Calculated properties

compound, space group, functional, remark, magnetic moment [μ_B/atom]
tetragonal Ir2Rh, I4/mmm, DFT (PBE), -, 0.00
monoclinic LiBH3, C2/c, DFT (r2SCAN), -, 0.00
RbNbO2, P63/mmc, r2SCAN+rVV10, -, 0.00
GeNbS4, Pm, DFT (r2SCAN), -, 0.00
rhombohedral TiZr3N4, R-3m, DFT (r2SCAN), -, 0.00
ZrPoO4, C2/c, DFT (r2SCAN), -, 0.00
trigonal Pd3Mg3GeSb2, P3m1, DFT (r2SCAN), -, 0.00
hexagonal Be2Ir3Lu, P6/mmm, DFT (r2SCAN), -, 0.00
tetragonal Zr3Sm2F16, P422, DFT (r2SCAN), 4f moments left out, 0.00
orthorhombic SnPbNiSr, Cmcm, DFT (r2SCAN), -, 0.00
hexagonal Pt3YH, P6_3/mmc, DFT (PBEsol), -, 0.00
CuSe, P4/nmm, DFT (PBEsol), -, 0.00
rhombohedral HfNaS2, R-3m, r2SCAN+rVV10, -, 0.00
orthorhombic Cs3AsO4, Pnma, r2SCAN+rVV10, -, 0.00
tetragonal Hg2GeSe4, I-4, DFT (r2SCAN), -, 0.00
trigonal TaH, P3_121, DFT (PBEsol), -, 0.00